DFT results

Q: What does PET-OMat-S (machine-learned potential) give for Ta2VN3 in Pmn2_1 (remark: without LO-TO splitting)?
A: The maximum zone-center phonon frequency (no LO-TO splitting) is 680 cm-1.

Task: estimate the DFT (LDA) result for PdFe in R-3m.
Answer: average volume per atom 13 Å³/atom